| compound | symmetry | case | functional | remark | result |
|---|---|---|---|---|---|
| Si2CSn(100) surface | Fmm2, no. 42 | thickness t = 5.5 Å | HISS | doubtful: it includes the strain energy of another functional's geometry | surface energy 1.26 J/m² |
| Pd2Si | Fm-3m | Ga substituting for Si, 1 in 8 | PET-OMAD-S (machine-learned potential) | - | substitution energy 0.30 eV |
| CrCaP2O7 | P-1, no. 2 | - | DFT (PBEsol) | not the ground state | largest spin moment on one atom 3.178 μB |
| PdPt5(110) surface | P4/mmm, no. 123 | thickness t = 3.9 Å | EAM (force field) | - | surface energy 2.26 J/m² |
| pyrochlore Zr2Lu2O7 | Fd-3m, no. 227 | - | OFR2 | - | mean electron effective mass 0.56 electron masses |
| VW8 | I4/mmm | (110) surface, 13.3 Å film | HSEsol | doubtful | density of states within about 0.2 eV of the Fermi level 0.483 states/eV per atom |
| GaCu2PtSc4(10-10) surface | R-3m, no. 166 | thickness t = 6.6 Å | DFT (PBEsol) | - | work function 3.46 eV |
| Fe4CoB2Si | Fmmm | Ga substituting for B, 1 in 8 | DFT (PBEsol) | doubtful: it relaxed to a cell whose proportions differ from the given one's by over 8% | substitution energy 2.15 eV |